Within DFT (r2SCAN), the (2 0 1) surface plane of Fe1 Ni1 Si4 (space group P4/mmm) (treated as non-magnetic) is found to have a surface energy of 1.7 J m⁻².

The (21-1) surface of CuCdZnTe3 (space group Cm) was studied in r2SCAN+rVV10, where its surface energy equals 0.5 J m⁻².

The (0 1 0) surface plane of Au4 Cu1 Rb1 (space group Cmmm) was studied in DFT (r2SCAN), where its surface energy equals 0.8 J m⁻².

The (11-20) surface of Na2SeS (space group P-6m2) was studied in r2SCAN+rVV10, where its surface energy equals 0.5 J m⁻².

The (10-10) surface of Ba3Th2Ge3 (space group P63/mcm) was studied in r2SCAN+rVV10, where its surface energy equals 0.4 J m⁻².

The (21-30) surface plane of Ac1 At3 (space group P6_3/m) was studied in r2SCAN+rVV10 (remark: perhaps lowered by a distortion), where its surface energy equals 0.2 J m⁻².

Within DFT (r2SCAN), the (1 0 -2) surface plane of Os10 Sc5 Ta3 Zr2 (space group C2/m) is found to have a surface energy of 2.8 J m⁻².

The (10-14) surface plane of calcite-type AlBO3 (space group R-3c) was studied in DFT (r2SCAN), where its surface energy equals 1.1 J m⁻².

Within r2SCAN+rVV10, the (201) surface of NiTe3 (space group C2/m) (no spin) is found to have a surface energy of 0.3 J m⁻².

The (1 3 2) surface plane of Co4 Sb3 Ti3 (space group Imm2) was studied in DFT (r2SCAN), where its surface energy equals 1.5 J m⁻².

The (1 1 6) surface plane of Ba6 Lu2 O18 Ta3 Tl1 (space group C2/m) was studied in DFT (r2SCAN), where its surface energy equals 1.2 J m⁻².

Within DFT (r2SCAN), the (010) surface of MnGe2O6 (space group Pbcn) is found to have a surface energy of 1.6 J m⁻².

The (1 0 -1) surface plane of Ca4 Fe14 O25 (space group C2) was studied in r2SCAN+U, where its surface energy equals 1.1 J m⁻².

Within DFT (r2SCAN), the (100) surface of ZnAl3SnN5 (space group I-4) is found to have a surface energy of 2.8 J m⁻².

Within DFT (r2SCAN), the (1 0 0) surface plane of Ge3 La1 Rh1 (space group Pm-3n) (same orientation, cut at a different position) is found to have a surface energy of 0.9 J m⁻².

The (1 0 0) surface plane of Ca3 Se4 Sn1 (space group Cmmm) was studied in DFT (r2SCAN), where its surface energy equals 0.4 J m⁻².